Calculated properties

monoclinic hafnium oxide, Sn_Hf–Y_Hf pair, charge +1, spin 1, about C1 symmetry, nucleus: O with 3 Hf at 2.05 to 2.21 Å, 2.59 Å from the atom with the most spin / HSE06 / p contribution to the site's PAW-sphere spin magnetisation 0.089 electrons
unfunctionalized TiN(100), ordered monolayer of the sulfonic acid C4H10O3S (R-SO3H → RSO3* + ½ H2, R = butyl), 4.48 molecules per square nanometre, with 2 in the computational cell / r2SCAN+rVV10 on rev-vdW-DF2 geometries (remark: this kind of calculation missed its lab check; such changes were mostly too negative) / work-function modification Δϕ due to the coating 1.21 eV
gaseous SbCl3(PMe3), name: trichloro(trimethylphosphine)antimony / binary-encounter-Bethe (BEB) theory on G0W0 levels//ωB97X-D3(BJ) (remark: this method missed its lab check) / σ_max (total electron-impact ionization) 28.9 Å²
conversion of S(O)2(OH)(OOH) and SiH(SiH3)2(OSiH3) to H2SO4 and SiH(SiH3)(OSiH3)2 in an aqueous medium, solutes in molecular (undissociated) form, 1 M in pure water, implicit solvation only / ωB97M-V/SMD//B3LYP-D4 (remark: checked against only a few measurements) / free energy of reaction ΔGr (T = 25 °C) -550.3 kJ mol⁻¹ / reaction electronic energy -555.3 kJ mol⁻¹
tungsten [Im-3m], freestanding 1.12-nm-thick (110)-oriented thin film, 5 layers of atoms, upper face decorated with ordered hydrogen adatoms (7 nm⁻²), J ∥ [1-1-1], T = 300 K / RPBE on rescaled r2SCAN geometries (remark: not checked against measurements) / ballistic-limit G/W 15.0 G₀/nm / ballistic conductance per unit cross-sectional area 1.03 ×10¹⁵ S/m² / bulk-normalized ballistic conductance per area 1.19 / conductivity normalised by its bulk value at the same constant τ 0.801 / fraction of the adsorbate-free film's ballistic conductance along the same lattice direction 0.893
bare β-Si3N4(0001), C atom (bonded to 2 H, N and C; one of 6 alike) of intact adsorbed Ta(NtBu)(NEt2)3, coverage 0.67 per nm² / r2SCAN ΔSCF on r2SCAN+rVV10 geometries (remark: not checked against measurements; the surface is metastable, as it has a lower form) / core-level C 1s binding-energy shift (relative to C bonded to 2 H, N and C in gaseous Ta(NtBu)(NEt2)3, a mean over 6 such atoms) 0.85 eV / initial-state part of the C 1s shift (relative to C bonded to 2 H, N and C in gaseous Ta(NtBu)(NEt2)3, a mean over 6 such atoms) 1.69 eV / final-state (screening) part of the C 1s shift (relative to C bonded to 2 H, N and C in gaseous Ta(NtBu)(NEt2)3, a mean over 6 such atoms) -0.84 eV
6-layer stack of BN in Ab Bc Ca Bc Ab Bc stacking, sites labeled bottom to top, uppercase for anions and lowercase for cations / r2SCAN+rVV10 / interplanar spacing across the van der Waals gap between layers 1 and 2 from the bottom 3.277 Å / interplanar spacing across the van der Waals gap between layers 2 and 3 from the bottom 3.263 Å / interplanar spacing across the van der Waals gap between layers 3 and 4 from the bottom 3.260 Å / interplanar spacing across the van der Waals gap between layers 4 and 5 from the bottom 3.261 Å / interplanar spacing across the van der Waals gap between layers 5 and 6 from the bottom 3.275 Å
a 2-atom Nb cluster on α-cristobalite SiO2(101) with 2.4 OSiMe3 and 2.4 OH per nm², lowest form found, unreacted with the surface / rev-vdW-DF2 (remark: the same calculation in r2SCAN+rVV10 missed its lab check; may include a change of the surface itself; an atom lies within the surface; rests on an intact structure that is metastable against reacting with the surface; the flat form isn't level) / energy per atom relative to the bulk metal 4.17 eV
an extra Ti atom in fluorosilicate glass (SiOF) with 7% F, charge 0, mean over cells / r²SCAN (remark: the glass is a bond-switching model; charge or spin leaves the guest in some cells) / Bader net charge qB of Ti at the top of the migration barrier 1.57 e / total spin moment at the transition state (TS) of the hop 2 μB / dNN(Ti) at the migration transition state 1.83 Å / E_strain of the glass (transition state of migration) 9.65 eV
La/V co-doped tetragonal Hf0.5Zr0.5O2 (P42/nmc) with 9.38% La and 9.38% V on the cation sites, 0 GPa, Hf13Zr13La3V3O64 quasirandom supercell, single configuration / r2SCAN+rVV10 (remark: the tetragonal cell is distorted, and is tetragonal only on average) / crystal volume per cation-sublattice site 34.38 Å³
Ni(dmap)2 adsorbed on Ni/Si-terminated NiSi(010) (axes b < a < c), dmap: 1-dimethylamino-2-propoxide / r2SCAN+rVV10//rev-vdW-DF2 (remark: the same calculation in rev-vdW-DF2 missed its lab check on binding energies; some starts fell apart, so it may be short-lived) / adsorption free energy in the harmonic approximation at 200 °C and 10 Pa -2.64 eV / adsorption free energy in the harmonic approximation at 300 °C and 10 Pa -2.37 eV / adsorption free energy in the harmonic approximation at 400 °C and 10 Pa -2.09 eV
Zr(CH3)2* + H* → Zr(CH3)* + CH4* on Al-terminated D0₂₃-ZrAl3(110) / r2SCAN+rVV10//rev-vdW-DF2 (remark: the same calculation in rev-vdW-DF2 missed its lab check; the saddle is only one stage's, and another may be higher; DFT didn't follow the whole path) / energy barrier measured from the isolated adsorbed reactants 0.95 eV
alpha-alumina, Zr_Al–H_i pair, charge +1, spin 1/2, about C1 symmetry, nucleus: Al with 6 O at 1.88 to 1.94 Å and 1 H at 1.95 Å, 1.95 Å from the atom with the most spin / DD-PBE0 on HSE06 geometries (remark: this charge is never the stable one) / quadrupole coupling constant CQ(²⁷Al) 1.15 MHz / ∫(ρ↑ − ρ↓) dV over the atom's Voronoi cell -0.004 electrons
interstitial H near the nitrided SiO2/4H-SiC(11-20) interface, 3.7 Å into 4H-SiC from interface 1, bonded to 1 C + 1 Si at charge +1 and to 3 Si at charge -1 / r²SCAN (remark: one site in one model; the same calculation in HSE06 missed its lab check) / defect level (+1/-1) above EV of 4H-SiC 1.45 eV
amorphous Al2O3 on an amorphous InGaZnO4 substrate, O vacancy with added 2 F (charge 0; 2.3 Å into the amorphous Al2O3 from the interface; nearest its centre are F at 1.0 Å, F at 1.3 Å and Al at 1.6 Å) in a stack / PBEsol on HSE06 geometries (remark: atoms' shifts narrowly missed their lab check; one small model of the interface) / initial-state Al 2p XPS shift produced by the defect at a single atomic site 4.5 Å from its center -0.11 eV
interstitial Ga near the interface of amorphous Al2O3 on amorphous InGa3Zn2O8, 1.8 Å into the amorphous InGa3Zn2O8 from interface 1, bonded to 4 O at charge +3, bonded to 3 O + 1 Zn at charge +1, Fermi level at the VBM of amorphous InGa3Zn2O8, against α-Ga / HSE06 (remark: one site in one model; includes a wider rearrangement of the stack; not converged with the cell's size; a hybrid's energy for a metal is a doubtful reference; not checked against measurements) / E^f (q = +1) -2.59 eV
Mo5Si3 thermal ALD with alternating MoO2Br2 and SiH3CH3 pulses, MoO2Br2 first, on Si-terminated Mo5Si3(110), doses: 10 Pa for 2 s then 100 Pa for 10 s, with 5 s purges / a mean-field microkinetic model on r2SCAN+rVV10//rev-vdW-DF2 (worse than guessing on published processes) (remark: this model missed its lab check; some by-products' volatility is assumed; saturation is unsure, as dense layers rebuild the surface; no growth of Mo5Si3, with solid SiO2 favoured; that may be false, as this functional puts deposition too far uphill) / net Mo gain per ALD cycle at a substrate temperature of 400 °C 0.00 atoms/nm² / net Si gain per ALD cycle at a substrate temperature of 400 °C 0.00 atoms/nm²
cleavage of the Si-O bond of Si(OH)3-OPO(OH)2, a phosphosilicate-glass cluster model, by H2O with the help of NH3, in aqueous solution, 3 additional explicit water molecules, 1 M etchant, associative mechanism / LC-ωPBE-D3(BJ)/SMD//B3LYP-D4 (remark: this method missed its lab check) / Gibbs free energy of the reactant complex relative to the separated reactants at 25 °C -65.0 kJ mol⁻¹ / ΔG_TS1 referenced to the separate reactants (Si–O bond making and H transfer, T = 25 °C) -16.7 kJ mol⁻¹ / relative Gibbs energy of the intermediate adduct (25 °C, separated reactants taken as zero) -21.0 kJ mol⁻¹ / Gibbs energy ΔG of the post-reactive complex relative to the reactants at infinite separation (25 °C) -59.3 kJ mol⁻¹
bare Al(111), band of the Ru-C stretch of C bonded to O and Ru (mixed with the skeletal bend at C bonded to three C and Ru; skeletal bend at Ru bonded to three Al and six C; one mode per cell) at the reacting site after the step Ru(dmbd)(CO)3 → Ru(dmbd)(CO)2* + CO* (dmbd = 2,3-dimethylbutadiene), 1.1 nm² cell / rev-vdW-DF2 (remark: not checked against measurements; the product may have lower forms) / infrared intensity per cell for polarization perpendicular to the surface 0.4 km/mol
beta-silicon carbide, B_C center, spin-polarized, total moment 1 μB at charge state 0 and 0 μB at charge state -1 / HISS (remark: such values missed their lab check) / vertical optical emission energy, conduction band to defect, charge 0 before capture 1.32 eV / vertical electron photoionization energy of the defect in charge state -1 2.31 eV / vertical optical emission energy, defect to valence band, charge -1 before capture 0.45 eV / E_abs for hole photoemission to the valence band from q = 0 (vertical) 1.44 eV
SiF2N(CH3)2* dissociation to N(CH3)2* and SiF2* on the Si termination of ZrSi2(021) (c < a < b setting) / r2SCAN+rVV10//rev-vdW-DF2 (remark: the same calculation in rev-vdW-DF2 missed its lab check) / ETS − EIS, with the adsorbed reactant as initial state 0.86 eV
gaseous Ru(PhEt)(chd), name: (1,3-cyclohexadiene)(ethylbenzene)ruthenium / G0W0@ωB97X-D3(BJ)//ωB97X-D3(BJ) (remark: not checked against measurements) / binding energy of occupied level 7, counted from the highest, with levels of like energy grouped 10.5 eV / binding energy of occupied level 8, counted from the highest, with levels of like energy grouped 11.2 eV / binding energy of occupied level 9, counted from the highest, with levels of like energy grouped 12.1 eV / binding energy of occupied level 10, counted from the highest, with levels of like energy grouped 12.1 eV / binding energy of occupied level 11, counted from the highest, with levels of like energy grouped 12.8 eV / binding energy of occupied level 12, counted from the highest, with levels of like energy grouped 13.1 eV
amorphous In-Ga-Zn oxide (In:Ga:Zn = 3:2:1), O atom (bonded to 3 In and 1 Ga at 1.86 to 2.40 Å), defect-free, quenched sample 5 / r²SCAN (remark: such values missed their lab check; a learned potential made the glass) / ¹⁷O quadrupole coupling C_Q (eQV_zz/h) 2.58 MHz / electric field gradient asymmetry parameter 0.44
bare anatase TiO2(101), In atom (bonded to 3 C, and to O of the surface) of intact adsorbed InMe3, coverage 0.86 per nm² / r2SCAN ΔSCF on r2SCAN+rVV10 geometries (remark: not checked against measurements) / binding-energy shift ΔEB of the In 3d5/2 peak from In with 3 C neighbours in trimethylindium vapour -1.52 eV / initial-state contribution to the In 3d5/2 core-level shift relative to In bonded to 3 C in gaseous InMe3 -0.18 eV / screening part of the In 3d5/2 shift with respect to In bonded to 3 C in gaseous trimethylindium -1.34 eV
gas-phase dissociation Te(NH2)(OtBu) → Te(NH2) + OtBu / B2GP-PLYP-D3(BJ)//ωB97X-D3(BJ) (remark: not checked against measurements) / BDE at 0 K 2.43 eV
initially bare Mo(100), after adsorbing 15.2 H per nm², 0.79 nm² cell / rev-vdW-DF2//r2SCAN+rVV10 (remark: r2SCAN+rVV10 missed its lab check on level shifts; r2SCAN+rVV10's magnetism here may be an artefact) / φ 5.10 eV / shift in work function (ΔΦ) caused by the surface modification 0.74 eV
MoN [Pnma], He trapped at a vacancy of Mo, He next to 6 N and 4 Mo, including the vacancy's formation, He taken from He gas, removed Mo referred to the pure element / r2SCAN+rVV10 on rescaled r2SCAN geometries (remark: not checked against measurements; the defect's cell may have distorted, which slightly raises its energy) / energy of solution ΔE_sol (ZPE not included) 2.26 eV / E_sol incl. r2SCAN ZPE 2.37 eV
wurtzite zinc oxide [P6_3mc], Ag_Zn–V_Zn pair, spin-polarized, total moment 1 μB at charge state 0 and 0 μB at charge state -1 / r²SCAN (remark: depends on the cell's size; this method missed its lab check) / (0/1-) charge transition level above the VBM 0.14 eV / (0/1-) charge transition level below the CBM 1.12 eV
Ru1 Ti1 [Pm-3m], Si_Ru center / RPBE on r2SCAN geometries (remark: not checked against measurements) / heat of solution of silicon (references: bulk Si and bulk Ru) 0.88 eV
amorphous ternary oxide containing indium and gallium in a mole ratio of 1 to 1, O atom (bonded to 2 In and 1 Ga; 3.12 Å from the defect) at an O vacancy (charge 0; the missing O was bonded to 1 In and 2 Ga; nearest metals Ga at 1.5 Å, In at 1.6 Å, Ga at 2.6 Å, Ga at 3.3 Å and In at 3.4 Å) / r²SCAN (remark: such values missed their lab check; a learned potential made the glass) / ¹⁷O quadrupole coupling C_Q (eQV_zz/h) 4.95 MHz / electric field gradient asymmetry parameter 0.32
slab of Si0.5Ge0.5(100)-(2×1) with one Cl at each end of every surface dimer, one impact of a neutral 50 eV Ar atom, θ = 75°, impact parameters 1.85 Å to Cl at 1.9 Å above the top and 1.08 Å to Cl at 2.0 Å above the top, T = 0 K, depth z positive into the slab from the highest host atom, z < 0 above it / r2SCAN molecular dynamics (remark: one trajectory, not a mean) / potential energy change ΔV at 0.8 fs along the trajectory -0.02 eV / potential energy change ΔV at 5 fs along the trajectory -0.01 eV / potential energy change ΔV at 9.2 fs along the trajectory 0.01 eV / potential energy change ΔV at 13.4 fs along the trajectory 0.02 eV / potential energy change ΔV at 17.6 fs along the trajectory 0.00 eV / potential energy change ΔV at 21.7 fs along the trajectory -0.02 eV
amorphous ternary oxide containing indium and gallium in a mole ratio of 1 to 5, Ga atom (bonded to 5 O; 2.68 Å from the defect) at interstitial H (charge -1; as a hydroxyl; nearest metals Ga at 2.2 Å, Ga at 2.3 Å, Ga at 2.3 Å, Ga at 2.6 Å and Ga at 2.7 Å) / r²SCAN (remark: such values missed their lab check; a learned potential made the glass; metals trap two of the electrons, and in HSE06 such forms are almost never as stable as charge +1; includes a lasting rearrangement of the glass) / ⁷¹Ga C_Q -20.5 MHz / electric field gradient asymmetry parameter 0.33